First-principles data

Compound, Space group, Theory, net magnetic moment μ [μB/atom]
IrPtZnO6, P-31c, DFT-r2SCAN, 0.00
Mn3Cu2O8, C2/m, r2SCAN+U, 0.54
YLa2Sr, R-3m, DFT-r2SCAN, 0.00
Cs6TlTe4, P63mc, r2SCAN+rVV10, 0.00